First-principles data

| compound | space group | case | theory | remark | result |
|---|---|---|---|---|---|
| amorphous multicomponent oxide with In, Ga and Zn cations in a mole ratio of 3:1:2 | - | Ga atom (bonded to 5 O at 1.83 to 2.25 Å), defect-free quenched configuration #7 | HSE06 on r2SCAN geometries | such values missed their lab check; a learned potential made the glass | gallium-71 quadrupolar coupling C_Q -24.5 MHz |
| Mo2N | I41/amd | dissolved Ni, rich limits set by the pure elements or spontaneous vacancies, ignoring other compounds | PBEsol on r2SCAN geometries | not checked against measurements; the host's order may not be its lowest; the perfect host can distort, which makes this less sure; a lower, rearranged form of the interstitial may be missing; this route is in doubt | equilibrium interstitial diffusion activation energy Q in the Mo-rich limit, measured from its lowest-energy site 4.37 eV; equilibrium interstitial diffusion activation energy Q in the N-rich limit, measured from its lowest-energy site 4.67 eV |